{"compound": "methylated amorphous SiO2 (a model of SiOCH), with 2.8 Si-CH3 and 1.4 OH per nm²", "system": "reaction [C4H7O2]* + Ru(EtCp)2 → EtCp* + [C4H7O2]Ru(EtCp) (Ru(EtCp)2 = bis(ethylcyclopentadienyl)ruthenium) at a full inhibitor layer of butanoic acid (bound by nPrCOOH + OH* → C4H7O2* + H2O; 0.7 per nm²), 1.45 nm² cell", "method": "HSE06-D3(BJ)//r²SCAN+rVV10", "remark": "not checked against measurements; a higher saddle may lie on the way; from a constrained structure, not a true saddle; one patch of a glass that a learned potential made; the slab may have a lower form", "transition-state energy (relative to the separated reactants) [eV]": 2.46, "activation barrier (from the adsorbed state) [eV]": 3.23}
{"compound": "amorphous HfO₂ surface with an OH density of 6.7 nm⁻²", "system": "reaction O-H* + HfCp2Cl2 → O-Hf(C5H5)Cl2* + CpH (HfCp2Cl2 = dichlorobis(cyclopentadienyl)hafnium) at a full inhibitor layer of bis(dimethylamino)dimethylsilane (bound by SiMe2(NMe2)2 + H* → SiC4H12N* + C2H7N; 1.7 per nm²), supercell area of 1.19 nm²", "method": "r²SCAN+rVV10", "remark": "not checked against measurements; from a constrained structure, not a true saddle; one patch of a glass that a learned potential made", "transition-state energy (relative to the separated reactants) [eV]": 1.80, "activation barrier (from the adsorbed state) [eV]": 2.46, "shift of the transition-state energy by the inhibitor (inhibited less uninhibited surface, each at its best site) [eV]": 2.50}
{"compound": "bare W(110)", "system": "reaction [C2H5O]* + Hf(NEtMe)4 → NEtMe* + [C2H5O]Hf(NEtMe)3 (Hf(NEtMe)4 = tetrakis(ethylmethylamido)hafnium) at a full inhibitor layer of ethanol (bound by EtOH → C2H5O* + ½ H2; 6.7 per nm²), less one molecule per cell,, 1.48 nm² cell", "method": "optB88-vdW//r²SCAN+rVV10", "remark": "not checked against measurements; an inhibitor lifts off the surface, over an unknown barrier; from a constrained structure, not a true saddle; the reference layer relaxed to a lower form", "transition-state energy (relative to the separated reactants) [eV]": 2.38, "activation barrier (from the adsorbed state) [eV]": 3.44}
{"compound": "amorphous Si₃N₄ with 4.3 NH₂ and 4.3 NH per 100 Å² of surface", "system": "reaction MoOF4 → MoOF3* + F* (opening one of the surface's Si-N bonds), supercell area of 1.16 nm²", "method": "rev-vdW-DF2//r²SCAN+rVV10", "remark": "r2SCAN+rVV10 missed its lab check on barriers; its edge-sharing tetrahedra may be unusually reactive; one patch of a glass that a learned potential made; the slab has a lower form", "transition-state energy (relative to the separated reactants) [eV]": -0.67}